Simulation summary

Task: estimate the HSEsol result for ReIr5 (Cmmm, orthorhombic) (+1.5% biaxial strain in the (001) plane).
Answer: D(E) averaged from about 0.2 eV below to about 0.2 eV above E_F 0.575 states/eV per atom, E_strain 14.52 meV atom⁻¹ and mean biaxial stress (tension positive) 10.90 GPa

Q: What does LAK give for BaIrRhO6 (P312, trigonal) (+1% uniaxial strain along [0001], other dimensions held)?
A: The D(E) averaged from about 0.2 eV below to about 0.2 eV above E_F is 0.376 states/eV per atom.

Task: estimate the LDA result for HfTeSe (C2/m).
Answer: D(E) averaged from about 0.2 eV below to about 0.2 eV above E_F 0.128 states/eV per atom

Q: What does r2SCAN give for TaNi6In (P4/mmm, tetragonal)?
A: The D(E) averaged from about 0.2 eV below to about 0.2 eV above E_F is 0.192 states/eV per atom.

Task: estimate the HSE06 result for CsAuF5 (C2/m, monoclinic).
Answer: D(E) averaged from about 0.2 eV below to about 0.2 eV above E_F 0.049 states/eV per atom

Task: estimate the optB88-vdW result for Ti2AlN (P6_3/mmc, hexagonal) (+3.38% shear strain between [0001] and [11-20]).
Answer: D(E) averaged from about 0.2 eV below to about 0.2 eV above E_F 0.478 states/eV per atom, E_strain 5.952 meV atom⁻¹ and shear stress σ_s 4.271 GPa

Task: estimate the HSE06 result for La2Pt (I4/mcm, tetragonal) (on the lattice of La2Ni).
Answer: D(E) averaged from about 0.2 eV below to about 0.2 eV above E_F 0.862 states/eV per atom

Task: estimate the r2SCAN+D3(BJ) result for MgRh5 (P-62m, hexagonal) (+1% biaxial strain in the (0001) plane).
Answer: D(E) averaged from about 0.2 eV below to about 0.2 eV above E_F 1.103 states/eV per atom, E_strain 3.465 meV atom⁻¹ and mean biaxial stress (tension positive) 3.987 GPa